Q: What does DD-PBE0 on HSE06 geometries give for the point defect Os_Si in quartz (SiO2) [P3221, trigonal] (charge +1, spin 1/2, about C2 symmetry, nucleus: Os with 4 O at 1.80 to 1.83 Å, part of the defect and with the most spin) (remark: transition-metal guests' couplings missed their lab check; much of the isotropic part may be the PAW potential's error; the PAW potential made test molecules' isotropic parts too large; the orbital term is left out, and may be large; the isotropic part lacks core polarization)?
A: The isotropic hyperfine parameter a of ¹⁸⁹Os is -590 MHz.